{"formula": "monoclinic In5AlN6", "sg": "#10", "xc": "PET-OMat-S+D3(BJ) (machine-learned potential)", "E_f [eV per atom]": -0.06}
{"formula": "rhombohedral Bi2Sb2SeTe5", "sg": "#160", "xc": "PET-OMAD-S+D3(BJ) (machine-learned potential)", "E_f [eV per atom]": -0.18}
{"formula": "HfTiZr2O8", "sg": "P-1", "xc": "GGA-PBEsol", "E_f [eV per atom]": -3.42}
{"formula": "monoclinic In3Ga3S2Se4", "sg": "#8", "xc": "rev-vdW-DF2", "E_f [eV per atom]": -0.55}
{"formula": "NiRu3", "sg": "Pm-3m", "xc": "PET-OMat-S (machine-learned potential)", "E_f [eV per atom]": 0.19}
{"formula": "rhombohedral Hf2ZrCN", "sg": "#160", "xc": "r²SCAN", "E_f [eV per atom]": -1.24}
{"formula": "YPtSb", "sg": "F-43m", "xc": "LAK", "remark": "doubtful: it includes the strain energy of another functional's geometry", "E_f [eV per atom]": -1.32}
{"formula": "hexagonal RbC8 (rubidium graphite)", "sg": "#191", "xc": "PET-OMat-S (machine-learned potential)", "E_f [eV per atom]": -0.16, "expt.": "RbC8 (Fddd): formation enthalpy -47.8 kJ/mol"}
{"formula": "rhombohedral ScGaO3", "sg": "#155", "xc": "TPSS", "E_f [eV per atom]": -2.72}
{"formula": "monoclinic MgCd3S2Se2", "sg": "#8", "xc": "GGA-PBEsol", "E_f [eV per atom]": -0.76}
{"formula": "BiSb3Te6", "sg": "Pm", "xc": "PBE+D3(BJ)", "E_f [eV per atom]": -0.15}
{"formula": "ZnO (zinc monoxide)", "xc": "PBE+D3(BJ)", "remark": "doubtful: it includes the strain energy of another functional's geometry", "E_f [eV per atom]": -1.43, "expt.": "formation enthalpy -350 kJ/mol (wurtzite, 300 K)"}